tungsten sulfoselenide, nanosheet by r2SCAN (remark: doubtful: the cell and its end members may not have kept one structure) → enthalpy of mixing from the two-dimensional end members WSe2 and WS2 of the same structure type -1.05 meV per atom